Computed values

crystal  space group  method  plasma frequency [eV]  rms Fermi velocity [×10⁵ m/s]  resistivity times mean free path [×10⁻¹⁶ Ω m²]  lowest plasma frequency [eV]  highest plasma frequency [eV]  resistivity times mean free path along best axis [×10⁻¹⁶ Ω m²]
orthorhombic Y₂SiP  Cmcm, orthorhombic  DFT-r2SCAN  2.76  4.74  31.6  2.17  3.50  18.9
rhombohedral Mg₄CuZn₂  R3̄m, rhombohedral  DFT-r2SCAN  6.99  10.5  11.1  6.50  7.23  10.4
orthorhombic HfCrAl₄  Pmma, orthorhombic  DFT-r2SCAN  2.38  3.07  28.8  1.91  2.67  24.3
HfCoZn2  Pmmn  DFT-r2SCAN  2.93  3.29  21.3  1.81  3.49  15.5